Calculated properties

trigonal CaScCu2Ga2 (11-20) (space group P-3m1) (6.4 Å thick) was studied in HSE06, where its work function equals 4.00 eV.
cubic ordered Nb3Te0.5Se0.5 (space group Pm-3) was studied in mBEEF, where its volume equals 17.2 Å³/atom.
orthorhombic VCr (110) (space group Imma) (4.7 Å thick) was studied in PET-OMat-S (machine-learned potential), where its surface energy equals 3.03 J/m2.
Within PBEsol, chromium-site gallium in B1 chromium(III) nitride (1 out of 16) (remark: not the ground state; doubtful: the k-mesh, or the interpolation on it, may be too coarse) is found to have a change in volume per atom of 1.104 %.
Within TPSS, a neutral iridium monovacancy (site 2 of 3) in trigonal Ir3RhAl6 (space group P3m1) (30-site supercell, all Δμ = 0 relative to the elemental phases) (remark: doubtful: it includes the strain energy of another functional's geometry) is found to have a formation energy of 1.79 eV.
Within r2SCAN, a (100)-cut slab of BaNiO2 (~14 Å thick, outermost O replaced by Se) is found to have a net magnetic moment of 0.05 μB/atom.
Within HSE06, tetragonal La4Y4Sc (100) (space group I4/mmm) (10.6 Å thick) is found to have a work function of 3.04 eV.
A sheet of Li2HfCl6 was studied in HSE06, where its calculated widest gap near the Fermi level equals 5.705 eV and its calculated gap between filled and empty levels equals 5.705 eV.
Within r²SCAN+D3(BJ), bismuth-site cadmium (site 2 of 3) in nevskite (bismuth monoselenide) (1 out of 18) (remark: doubtful: the moment doesn't fit the electron count, so bands are partly filled on this k-mesh) is found to have a net spin moment of the cell of 0.556 μB and a largest spin moment on one atom of 0.054 μB.
A neutral Na-on-Rb antisite in CsRbNa2Se2 (space group P4mm) (24-atom cell, from the pure elements) was studied in HSE06 (remark: doubtful: it includes the strain energy of another functional's geometry), where its formation energy equals 0.61 eV.
monoclinic FeIr2 (space group C2/m) was studied in MACE-MPA-0 (machine-learned potential) (remark: not the ground state), where its volume equals 13.6 Å³/atom.
monoclinic Si2CGe (010) (space group Cm) (5.0 Å thick) was studied in PBEsol, where its work function equals 4.41 eV.